amorphous InGaZnO4 of low density (5.53 g/cm³), O atom (neighbours Zn at 1.90 Å (which has 4 O), Ga at 1.95 Å (5 O), Zn at 1.98 Å (4 O), In at 2.32 Å (6 O)), defect-free, quenched sample 1 by r2SCAN ΔSCF (remark: not checked against measurements; a learned potential made the glass) → O 1s core-level shift (CLS) from the mean O binding energy in the pristine film 0.38 eV
α-quartz silica, As_Si-Zr_Si complex, charge +1, atom: O with 1 As at 1.66 Å and 1 Zr at 2.02 Å, 1.7 Å from the defect by r2SCAN ΔSCF (remark: such values missed their lab check) → ΔEB(O 1s) relative to the perfect crystal 1.20 eV, O 1s initial-state CLS vs. defect-free bulk 2.05 eV, final-state contribution to the O 1s core-level shift relative to the perfect crystal -0.85 eV
SiO2/Si(111) stack, O atom (bonded to 2 Si at 1.60 to 1.61 Å with an angle of 149°; 5.5 Å into the amorphous SiO2 from the interface) in a stack by PBEsol ΔSCF on HSE06 geometries (remark: atoms' shifts narrowly missed their lab check; one small model of the interface) → oxygen 1s binding energy minus its average over the interior of the amorphous SiO2 layer -0.07 eV, initial-state component of the oxygen 1s chemical shift from the mean peak position inside the amorphous SiO2 -0.02 eV, final-state part of the O 1s CLS (vs. a-SiO2 interior mean) -0.05 eV
amorphous ternary oxide containing indium and gallium in a mole ratio of 1 to 2, O atom (neighbours Ga at 1.83 Å (which has 4 O), Ga at 1.89 Å (4 O), Ga at 1.97 Å (5 O); 2.29 Å from the defect) at an O vacancy holding one H (charge +1; as H on metal; the missing O was bonded to 4 Ga; nearest metals Ga at 1.8 Å, Ga at 2.0 Å, Ga at 2.2 Å, Ga at 2.2 Å and Ga at 3.3 Å) by HSE06 ΔSCF on r2SCAN geometries (remark: not checked against measurements; a learned potential made the glass; without the cell's charged background, about 0.2 eV higher per unit of positive charge) → O 1s core-level shift (CLS) from the mean O binding energy in the pristine film 0.56 eV